First-principles data

| Crystal | Symmetry | Case | Functional | Minimum principal value of the onsite force-constant tensor Φii of the tantalum atom [eV/Å²] | Intermediate principal value of the onsite force-constant tensor Φii of the tantalum atom [eV/Å²] | on-site spring constant k_max of tantalum in the direction of greatest stiffness [eV/Å²] |
|---|---|---|---|---|---|---|
| beta-gallium sesquioxide | C2/m, monoclinic | Ta_Ga, Ga_oct site, defect charge +2 | DFT-HSE06 | 27.5 | 32.3 | 37.0 |